First-principles data

Within HSE06, titanium incorporated on the ruthenium sublattice (TiRu) in Ru₂Al₃ (I4/mmm) (1 in 10) is found to have a DOS within ~0.4 eV of E_F of 0.190 states/eV per atom.

Hg₂Zn₆SeSTe₆ (Cm) was studied in SevenNet-l3i5 (machine-learned potential), where its V/N equals 29.3 Å3/atom.

Within HISS, aluminum incorporated on the copper sublattice (AlCu) in a sheet of Cu₂CrSe₄ (1 in 8) is found to have a net spin magnetic moment per cell of 2 μ_B and a largest on-site spin moment of 2.558 μ_B.

Ni₃Cu₂Ga (P3̄m1) was studied in r2SCAN, where its lattice parameter a equals 3.980 Å, its lattice parameter c equals 4.883 Å, its density equals 9.243 g/cm3, its mean nearest-neighbor separation equals 2.422 Å and its shortest interatomic distance d_min equals 2.421 Å.

When ZnTe (phase not stated) is measured, the band gap is 2.26 eV (300 K, direct; zincblende and wurtzite not distinguished). ZnTe (P6422) was studied in HSE06, where its calculated largest energy gap near the Fermi level equals 1.365 eV and its calculated occupied-unoccupied gap equals 1.365 eV.

Within PET-OMat-S (machine-learned potential), the (101̄0) facet of NbCoP (P6̄2m) (20.8 Å film) is found to have a surface formation energy of 2.26 J m⁻².

The neutral lanthanum vacancy (VLa) in rock-salt LaS (Fm3̄m) (32-atom cell) was studied in r2SCAN, where its mean outward NN displacement Δr around the defect equals 0.016 Å and its maximum atomic displacement in the host lattice equals 0.016 Å.

Within HSE06, the (100) facet of MgRu₂Ge₂ (I4/mmm) (6.3 Å film) is found to have a calculated energy band gap of 0.00 eV.

The (100) facet of CsCo₃O₆ (C2/m) (9.4 Å film) was studied in HSE06, where its magnetic moment per atom equals 0.20 Bohr magnetons per atom.

Within HSE06, BaCaAg₂SeTeF₂ (Imm2) is found to have a density of 5.993 g/cm3, a mean nearest-neighbor separation of 2.619 Å, a lattice parameter a of 6.055 Å, a unit-cell parameter b of 6.139 Å, a lattice parameter c of 19.01 Å and a mean bond length at the Ba site for 4-fold coordination of 2.712 Å.

Selenium incorporated on the tellurium sublattice (SeTe) (site 3 of 4) in Cd₅ZnTe₆ (R3) (1 in 12) was studied in LDA, where its calculated occupied-unoccupied gap equals 0.492 eV.

Within vdW-DF2, N substituting for C in Zr3V3C (Fd-3m) (1 in 4) is found to have a DOS within ~0.4 eV of E_F of 1.219 states/eV per atom.

Within PBEsol, ZrPdIn₂ (P4/mmm) is found to have a wavenumber of the lowest-lying optical phonon at the Brillouin zone centre (negative if imaginary) of 102.3 1/cm.

Within r2SCAN, a neutral chlorine-on-bromine antisite (ClBr) in Tl₂WCl₄Br₂ (C2/m) (36-atom cell, from the pure elements) is found to have a formation energy of -0.36 eV.

The (10-10) surface of BaCu4As2 (R-3m) (6.0 Å film) was studied in HSE06, where its calculated energy band gap equals 0.00 eV.

Within DD-RSH-CAM, P substituting for S in CsCuS (Cmcm) (1 in 12) is found to have a calculated occupied-unoccupied gap of 2.603 eV, a net spin magnetic moment per cell of 1 μ_B and a largest on-site spin moment of 0.348 μ_B.